DFT results

monoclinic Ti₂SiMoC₄ (C2/m) by PET-OMat-S (machine-learned potential) (remark: without LO-TO splitting) -> ω_max(Γ) 712 1/cm
rhombohedral Bi₂CaS₄ (R3̄m) by rev-vdW-DF2 (remark: without LO-TO splitting) -> ω_max(Γ) 272 1/cm
tetragonal TiCaO₃ by DFT (r2SCAN) (remark: without LO-TO splitting) -> ω_max(Γ) 843 1/cm
orthorhombic SnH₃BrClF (Pnma) by r2SCAN+D3(BJ) (remark: without LO-TO splitting) -> ω_max(Γ) 2017 1/cm
cubic AuNi₄Ti (F4̄3m) by EAM (force field) (remark: without LO-TO splitting) -> ω_max(Γ) 395 1/cm
Sc4NO3 (Pm-3m) by hybrid DFT (HSE06) (remark: without LO-TO splitting) -> ω_max(Γ) 506 1/cm
FeMnNi3 (Imm2) by PET-OMat-S (machine-learned potential) (remark: without LO-TO splitting) -> ω_max(Γ) 264 1/cm
Al6As5Sb (Pm) by MACE-MPA-0+D3(BJ) (machine-learned potential) (remark: without LO-TO splitting) -> ω_max(Γ) 360 1/cm
InAl4N5 (Imm2) by DFT-PBEsol (remark: without LO-TO splitting) -> ω_max(Γ) 768 1/cm
monoclinic Al₇Cu₆Ni (P2/m) by MACE-MPA-0 (machine-learned potential) (remark: doubtful: it relaxed to a cell whose proportions differ from the given one's by over 8%; without LO-TO splitting) -> ω_max(Γ) 322 1/cm
cubic Sn₆SiO₈ (F4̄3m) by SevenNet-0 (machine-learned potential) (remark: without LO-TO splitting) -> ω_max(Γ) 733 1/cm
monoclinic Al₂TeSe₄ (C2/m) by rVV10 (remark: without LO-TO splitting) -> ω_max(Γ) 417 1/cm